Simulation summary

crystal; system; functional; remark; result
SiO2(101) (α-cristobalite, single SiOH: 4.9 nm⁻²); "O atom (in C9H23HfN2O; bonded to C and Hf; accepting an H bond from O) of the adsorbed product of the step O-Hf(NEtMe)3* + iPrOH → O-Hf(NEtMe)2(OiPr)* + HNEtMe (earlier: Hf(NEtMe)4 binds at O-H and loses NEtMe as HNEtMe), coverage = 0.61/nm2"; PBEsol ΔSCF on r2SCAN+rVV10 geometries; "not checked against measurements; the product may have lower forms"; core-level O 1s binding-energy shift (relative to O bonded to H and C in gaseous iPrOH) -1.94 eV
clean (100) surface of silicon with p(2×2) ordering of buckled dimers; "C atom (in CH3; bonded to 3 H, and to Si of the surface) of reacted GaMe3 (split into C2H6Ga (on Si) and CH3 (on Si)), coverage = 0.85/nm2"; HSE06 ΔSCF on r2SCAN+rVV10 geometries; "not checked against measurements; other products may be lower"; EB(C 1s) − EB(C 1s, C bonded to 3 H and Ga in gas-phase GaMe3) -0.74 eV
bare TiN film surface, (100) orientation; "reaction Ru(dmbd)(CO)3 → Ru(dmbd)(CO)2* + CO* (dissociative adsorption; dmbd = 2,3-dimethylbutadiene), 1.16 nm² slab cell"; RPBE//r2SCAN+rVV10; "not checked against measurements; a further reaction gives a lower product"; product energy referenced to the separated reactants 1.25 eV
fluorinated α-Al2O3(0001), with 5.1 terminal F and 5.1 bridging F per nm²; recoil ejection of F from the surface, PKA: outermost F with 1 F–Al bond to the surface, direction: outward normal, cell: 1.37 nm², temperature: 0 K; HSE06 on r2SCAN geometries; not checked against measurements; neutral F removal energy at frozen geometry 6.80 eV